Simulation summary

crystal  symmetry  case  functional  remark  formation energy per atom [eV/atom]
1T-titanium(IV) selenide  -  two-dimensional structure, 1 layer  rev-vdW-DF2  -  -1.07
Cd$_3$Zn$_2$S$_3$TeSe  P1, no. 1  -  PBEsol  -  -0.59
tin monophosphide (SnP)  P$\bar{3}$m1, no. 164  -  LDA  doubtful: it includes the strain energy of another functional's geometry  0.01
InGaAlN3  P21  -  r2SCAN+D3(BJ)  doubtful: it includes the strain energy of another functional's geometry  -0.81
TiGeSi  C2/c  -  r2SCAN  -  -0.44
Bi$_3$SbTe$_4$Se$_2$  -  two-dimensional structure  SevenNet-l3i5 (machine-learned potential)  -  -0.25
Bi$_4$AsTeSe$_3$Br  Cm, no. 8  -  PET-OMat-S+D3(BJ) (machine-learned potential)  -  -0.28
YInGa$_4$Al$_2$N$_8$  Cm, no. 8  -  r2SCAN  doubtful: it includes the strain energy of another functional's geometry  -0.85
PbTa$_2$SiC$_2$Ge$_2$  P2, no. 3  -  PBE  -  0.43
Zr3SnO8  I-42m  -  PBE  -  -2.91
HfTaNbC3  Imm2  -  r2SCAN  -  -0.89
CoPdSi$_2$  P2$_1$, no. 4  -  PBEsol  doubtful: it includes the strain energy of another functional's geometry  -0.52
PtTe  R$\bar{3}$m, no. 166  -  LDA  doubtful: it includes the strain energy of another functional's geometry  -0.32
Zn5HgS6  Pm  -  MACE-MPA-0+D3(BJ) (machine-learned potential)  -  -0.75
In$_9$Al$_2$GaTe$_3$Se$_9$  P31m, no. 157  -  LDA  doubtful: it includes the strain energy of another functional's geometry  -0.42
TaWN2  P-6m2  -  PET-OMat-S (machine-learned potential)  -  -0.69